First-principles data

Within SevenNet-l3i5 (machine-learned potential), GaAlB3N5 (R3m) is found to have a bulk modulus of 266 GPa.